{"compound": "half-Heusler CdLiP", "space_group": "F-43m, No. 216", "method": "HSE06 hybrid DFT", "calculated least direct gap [eV]": 1.41, "experimental value": "band gap 1.3 eV (half-Heusler)"}
{"compound": "calcite-type CMnO3", "method": "optB88-vdW", "formation energy [eV/atom]": -1.59, "experimental value": "formation enthalpy -895 kJ/mol, or -1.855 eV/atom (MgCO3 type, 298 K)"}